{"compound": "adsorbate-free Al(111) surface", "system": "ordered monolayer of the sulfonic acid C12H26O3S (R-SO3H → RSO3* + ½ H2, R = dodecyl), 4.15 molecules per nm², 2 per cell", "method": "rev-vdW-DF2", "remark": "this kind of calculation missed its lab check", "z_max(molecules) − z_max(uncoated surface), excluding H atoms [Å]": 14.6}
{"compound": "adsorbate-free Ru(0001) surface", "system": "ordered monolayer of the phosphonic acid C12H27O3P (R-PO(OH)2 → RPO3H* + ½ H2, R = dodecyl), 3.97 molecules per nm², 1 per cell", "method": "rev-vdW-DF2", "remark": "this kind of calculation missed its lab check", "z_max(molecules) − z_max(uncoated surface), excluding H atoms [Å]": 14.0}
{"compound": "clean rutile TiO₂ (110) surface", "system": "ordered monolayer of the carboxylic acid C7H6O2 (R-COOH → RCOO* + H*, R = phenyl, H* on a surface anion), 2.61 molecules per nm², 1 per cell", "method": "rev-vdW-DF2", "remark": "this kind of calculation missed its lab check; sensitive to the slab's thickness", "z_max(molecules) − z_max(uncoated surface), excluding H atoms [Å]": 5.2}
{"compound": "adsorbate-free Ni(111) surface", "system": "ordered monolayer of the carboxylic acid C11H5F17O2 (R-COOH → RCOO* + ½ H2, R = 1H,1H,2H,2H-perfluorodecyl), 2.75 molecules per nm², 1 per cell", "method": "rev-vdW-DF2", "remark": "this kind of calculation missed its lab check", "z_max(molecules) − z_max(uncoated surface), excluding H atoms [Å]": 13.2}